DFT results

## 3C-SiC:P (F-43m, [P] = 3.0×10²¹ cm⁻³, 6.25% of Si sites), periodically doped with neutral impurities, r2SCAN cell parameters from before doping, excluding SOC
r2SCAN results
remark: not checked against measurements
number of free electrons per dopant atom: 1